Relaxed structures from a DFT study of ZrCl4 adsorbed on fluorinated bixbyite Y2O3(111), with 9.3 F per nm²

They can include metastable forms and reference structures, such as a clean host or a free molecule. Learned potentials proposed many of the starting structures, and made any amorphous part.

A slab (Cl4F18O63Y48Zr), relaxed in r2SCAN+rVV10 with the first 40 atoms held:
134
Lattice="14.9658 0 0 -7.4829 12.9608 0 0 0 29" pbc="T T F"
O -0.028 6.558 5
O -1.793 9.699 5
O 1.81 9.658 5.001
O 3.585 6.307 5.317
O -3.818 6.697 5.316
O 0.222 12.912 5.317
O 9.199 3.11 5.449
O 7.665 6.412 5.45
O 10.955 0.029 5.457
O 5.573 3.434 5.451
O 2.027 3.454 5.459
O 9.457 9.473 5.458
Y 7.277 2.026 5.811
Y 9.565 5.29 5.811
Y 5.596 5.64 5.811
Y -0.003 8.639 5.75
Y -1.866 5.791 5.893
Y 3.393 8.45 5.894
Y -1.538 11.675 5.894
Y 11.103 2.109 6.04
Y 3.754 2.286 6.041
Y 1.62 5.535 6.039
Y 7.582 8.562 6.041
Y -3.504 8.785 6.039
Y 1.873 11.597 6.039
Y 0.318 2.337 6.259
Y -5.621 11.512 6.259
Y 5.294 12.068 6.259
O 1.976 0.774 6.368
O 13.301 1.325 6.368
O 7.161 10.857 6.368
O 5.379 0.816 6.641
O 11.563 4.25 6.64
O 5.496 7.889 6.642
O -0.355 4.382 6.806
O 3.86 10.463 6.805
O -3.515 11.072 6.805
O -1.696 7.598 7.076
O 1.743 7.694 7.076
O -0.058 10.624 7.076
O 7.542 2.281 7.988
O 5.664 5.307 7.972
O 9.224 5.398 7.977
O 11.059 1.894 8.205
O 3.567 2.447 8.216
O 7.793 8.619 8.203
O -4.034 8.658 8.347
O 2.052 12.118 8.331
O 0.315 2.214 8.425
O 1.977 5.153 8.354
O -5.741 11.553 8.413
O 5.405 12.137 8.418
Y 2.061 0.87 8.844
Y 13.17 1.353 8.848
Y 11.023 4.191 8.825
Y 5.813 7.446 8.819
Y 7.199 10.726 8.822
Y 5.591 1.317 8.924
Y 0.022 4.357 9.02
Y -3.71 10.762 8.998
Y 3.69 10.804 9.007
Y 9.13 1.182 9.126
Y 3.932 4.461 9.134
Y 9.365 7.306 9.121
Y 7.476 4.315 9.15
Y 1.851 7.306 9.201
Y -2.095 7.705 9.194
Y 0.242 10.918 9.185
O -3.541 12.91 9.625
F -7.481 12.956 9.643
O 7.27 0.032 9.741
O -1.976 3.478 9.667
O -0.19 6.522 9.718
O 1.931 9.545 9.702
O 5.451 9.509 9.655
O -1.726 9.852 9.684
O 11.293 6.247 9.811
O 3.907 6.662 9.829
O 5.668 3.295 9.903
O 9.33 3.304 9.936
O 7.425 6.422 9.945
O 7.613 10.702 11.122
O 12.973 1.006 11.159
O 1.849 1.223 11.216
O -3.92 10.688 11.312
O 3.776 11.043 11.321
O 9.462 0.943 11.393
O 0.17 4.154 11.37
O 3.531 4.252 11.403
O 9.384 7.726 11.362
O 5.588 1.126 11.509
O 1.817 7.489 11.489
O -1.949 7.67 11.502
O 0.099 10.838 11.495
F 11.173 4.316 11.556
F 5.663 7.559 11.595
O 7.473 4.297 11.656
Y 3.742 0.024 11.826
Y -1.821 3.182 11.833
Y 5.621 9.808 11.81
Y -7.466 12.944 11.819
Y -1.839 9.802 11.937
Y 7.431 0.016 11.972
Y 3.642 6.433 12.018
Y -0.063 6.477 11.959
Y -3.739 6.58 12.011
Y 1.915 9.715 11.955
Y 9.283 3.146 12.073
Y 5.551 3.223 12.05
Y 7.557 6.429 12.077
Y 9.328 9.753 12.258
Y 11.261 0.019 12.387
Y 1.849 3.194 12.428
F -1.881 5.328 12.843
F 3.825 8.713 12.884
F 5.858 11.776 12.904
F 11.262 2.287 12.964
F 5.491 5.464 13.047
F -0.004 8.65 13.021
F -1.993 11.849 12.97
F -5.704 11.982 12.98
F 7.583 2.04 13.134
F 3.717 2.063 13.117
F 1.831 5.45 13.144
F 9.437 5.503 13.06
F 7.42 8.699 13.077
O -0.289 1.866 13.199
F -3.833 8.658 13.212
F 1.986 11.812 13.213
Cl 12.271 0.471 15.068
Zr -0.535 1.807 15.102
Cl 1.597 3.139 15.233
Cl -1.791 3.74 15.727
Cl -6.928 12.904 16.114

A slab (Cl4F18O63Y48Zr), relaxed in r2SCAN+rVV10 with the first 40 atoms held:
134
Lattice="14.9658 0 0 -7.4829 12.9608 0 0 0 29" pbc="T T F"
O -0.028 6.558 5
O -1.793 9.699 5
O 1.81 9.658 5.001
O 3.585 6.307 5.317
O -3.818 6.697 5.316
O 0.222 12.912 5.317
O 9.199 3.11 5.449
O 7.665 6.412 5.45
O 10.955 0.029 5.457
O 5.573 3.434 5.451
O 2.027 3.454 5.459
O 9.457 9.473 5.458
Y 7.277 2.026 5.811
Y 9.565 5.29 5.811
Y 5.596 5.64 5.811
Y -0.003 8.639 5.75
Y -1.866 5.791 5.893
Y 3.393 8.45 5.894
Y -1.538 11.675 5.894
Y 11.103 2.109 6.04
Y 3.754 2.286 6.041
Y 1.62 5.535 6.039
Y 7.582 8.562 6.041
Y -3.504 8.785 6.039
Y 1.873 11.597 6.039
Y 0.318 2.337 6.259
Y -5.621 11.512 6.259
Y 5.294 12.068 6.259
O 1.976 0.774 6.368
O 13.301 1.325 6.368
O 7.161 10.857 6.368
O 5.379 0.816 6.641
O 11.563 4.25 6.64
O 5.496 7.889 6.642
O -0.355 4.382 6.806
O 3.86 10.463 6.805
O -3.515 11.072 6.805
O -1.696 7.598 7.076
O 1.743 7.694 7.076
O -0.058 10.624 7.076
O 7.551 2.286 7.983
O 5.677 5.309 7.966
O 9.232 5.396 7.977
O 11.071 1.896 8.216
O 3.564 2.442 8.218
O 7.797 8.627 8.21
O 1.978 5.148 8.35
O -4.038 8.639 8.347
O 2.061 12.121 8.336
O 0.303 2.207 8.434
O -5.755 11.565 8.422
O 5.404 12.142 8.434
Y 11.043 4.175 8.834
Y 5.82 7.449 8.816
Y 2.049 0.865 8.862
Y 5.588 1.314 8.921
Y 13.178 1.363 8.903
Y 7.197 10.746 8.858
Y 0.01 4.363 9.018
Y -3.716 10.754 8.992
Y 3.685 10.772 8.982
Y 9.13 1.196 9.116
Y 7.486 4.317 9.145
Y 3.943 4.463 9.119
Y 9.36 7.297 9.126
Y 1.854 7.297 9.191
Y -2.107 7.701 9.194
Y 0.239 10.919 9.179
O -3.533 12.893 9.605
O 7.279 0.037 9.735
O -1.964 3.49 9.72
O -0.196 6.538 9.7
O 1.911 9.53 9.68
O 5.463 9.508 9.661
O -1.731 9.855 9.662
F 14.945 0.004 9.756
O 3.915 6.665 9.817
O 5.68 3.295 9.89
O 11.284 6.205 9.854
O 7.422 6.418 9.949
O 9.342 3.323 9.958
O 12.94 1.06 11.25
O 1.888 1.211 11.194
O 7.585 10.712 11.195
O 0.214 4.215 11.348
O -3.919 10.667 11.297
O 3.74 10.975 11.27
O 9.457 0.968 11.38
O 3.561 4.259 11.376
O 9.375 7.73 11.361
O 5.581 1.123 11.477
O 1.83 7.48 11.479
O -1.967 7.7 11.477
O 0.091 10.838 11.482
F 5.658 7.561 11.596
O 7.464 4.299 11.664
Y 3.744 0.011 11.804
F 11.204 4.165 11.759
Y 5.612 9.799 11.82
Y -0.062 6.506 11.933
Y 1.899 9.69 11.938
Y -1.849 9.809 11.918
Y 0.023 0.022 11.971
Y 7.412 0.015 11.958
Y -1.691 3.224 11.958
Y 5.548 3.219 12.037
Y 3.65 6.424 12.013
Y -3.741 6.572 12.021
Y 9.233 3.158 12.107
Y 7.551 6.441 12.08
Y 3.726 12.903 12.244
Y 9.327 9.746 12.264
Y 1.877 3.18 12.372
F -1.881 5.44 12.762
F 3.814 8.709 12.894
F 5.685 11.801 12.921
F -0.004 8.646 13.006
F -1.989 11.857 12.962
F -5.616 11.978 12.966
O -0.051 1.975 13.117
F 7.53 2.032 13.124
F 3.733 2.064 13.11
F 5.49 5.464 13.051
F 9.419 5.511 13.052
F 7.418 8.676 13.094
F 1.862 5.428 13.156
F -3.844 8.643 13.223
F 1.987 11.767 13.183
Cl 11.18 2.025 13.954
F -1.381 3.68 14.431
Zr -0.303 2.183 15.126
Cl 7.327 12.723 15.218
Cl 1.884 3.14 15.348
Cl -1.365 2.371 17.257
